Simulation summary

Within LAK on r2SCAN geometries, a Ga atom (bonded to 4 O; 3.44 Å from the defect) at an O vacancy holding one H (charge -1; as H on metal; the missing O was bonded to 2 In and 1 Zn; nearest metals In at 1.8 Å, In at 1.8 Å, Zn at 2.0 Å, Ga at 3.0 Å and Ga at 3.4 Å) in a-InGaZnO$_{4}$ (cooling rate 3 K/ps) (remark: such values missed their lab check; a learned potential made the glass; metals trap two of the electrons, and in HSE06 such forms are almost never as stable as charge +1) is found to have a C_Q(⁷¹Ga) of -19.3 MHz.